Calculated properties

rock salt MgO, oxygen–magnesium divacancy, charge +1, spin 1/2, about C4v symmetry, nucleus: Mg with 6 O at 2.00 to 2.24 Å, 2.24 Å from the atom with the most spin by HSE (remark: the isotropic part lacks core polarization) -> isotropic ²⁵Mg hyperfine coupling a 5.58 MHz, axial ²⁵Mg hyperfine coupling b (A∥ = a + 2b) -0.82 MHz